Calculated properties

cyclo[CH(O)CHCHCHCHCH]* → cyclo[CCH(O)CHCHCHCH]* + H* on Ru(10-11) by rev-vdW-DF2 (remark: this method missed its lab check) => activation barrier relative to the adsorbed reactant 0.68 eV
bond scission of adsorbed CH3CH2C(O)CCCHCHCH that gives CH3CH2C(O)CCCHCHC* and H* on molybdenum (321) by RPBE//rev-vdW-DF2 => activation barrier relative to the adsorbed reactant 0.54 eV